Computed values

Within r²SCAN, In2Ca2SrAs4 (No. 12) is found to have a volume per atom of 29 Å^3/atom. Within M11-L, TaZr2Se4Te2 (No. 12) (remark: doubtful) is found to have a density of states N(E) averaged over approximately EF ± 0.2 eV of 0.444 states/eV per atom.